Computed values

Compound, Symmetry, Theory, Remark, Formation energy [eV per atom]
Sc2RuNi, Fm-3m, PET-OMat-S (machine-learned potential), -, -0.55
ScRuGa5, P4/mmm, PET-OMat-S (machine-learned potential), -, -0.44
CoNi5Al2, I4/mmm, RPA@PBEsol, doubtful: it includes the strain energy of another functional's geometry, -0.35
AgGa2BiTe2, I-4m2, DFT (LDA), -, -0.11
ZnInGaTe4, I-4, MACE-MPA-0 (machine-learned potential), -, -0.42
HfMoS3Te, P3m1, vdW-DF2, -, -1.04
Cd2MgSeTe2, Cm, PET-MAD-S 1.6 (machine-learned potential), -, -0.82
Sb2Te2Se, P21/m, PET-OMat-S (machine-learned potential), -, -0.11